Calculated properties

Crystal & Symmetry & Case & Theory & Result \\
\hline
CuCaAs & P63/mmc & hole transport & HSE06 + SOC & Seebeck coefficient at 300 K (doping 1e+18 per cm³) 283 μV/K; Seebeck coefficient at 300 K (doping 1e+19 per cm³) 132 μV/K; Seebeck coefficient at 300 K (doping 1e+20 per cm³) 56 μV/K \\
AlFeSr2O6 & P4/mmm & - & r2SCAN+U & mean phonon frequency (Sr) 140 cm-1; mean phonon frequency (Fe) 297 cm-1; mean phonon frequency (Al) 342 cm-1; mean phonon frequency (O) 379 cm-1 \\
MgV2O10P2 & P21/c & at 300 K & r2SCAN+U & cubic forces at classical thermal displacements percent of harmonic 14; four phonon percent of heat carrying phonons scattering 7; tunnelling percent of conductivity 9 \\
NiW2B2 & Immm & free carriers (electrons) & HSE06 + SOC & Seebeck coefficient at 300 K (doping 1e+18 per cm³) -6 μV/K; Seebeck coefficient at 300 K (doping 1e+19 per cm³) -7 μV/K; Seebeck coefficient at 300 K (doping 1e+20 per cm³) -18 μV/K; Seebeck coefficient at 300 K (doping 1e+21 per cm³) -47 μV/K \\
MgZn3O4 & Cm & electrons & HSE06 + SOC & Seebeck coefficient at 600 K (doping 1e+18 per cm³) -422 μV/K; Seebeck coefficient at 600 K (doping 1e+19 per cm³) -230 μV/K; Seebeck coefficient at 600 K (doping 1e+20 per cm³) -80 μV/K \\
NbLuO4 & P2/c & - & r²SCAN & nearest neighbours (Nb–O) 1.86 Å; nearest neighbours (Lu–O) 2.27 Å \\
PtSi3P2 & P1 & - & r²SCAN & highest polar longitudinal frequency 525 cm-1 \\
Ba4Hf3TiO12 & Amm2 & - & r²SCAN & energy above hull 2 meV/atom; cohesive energy 6.89 eV/atom; density 7.72 g/cm³; formation energy with spin-orbit coupling -3.589 eV/atom \\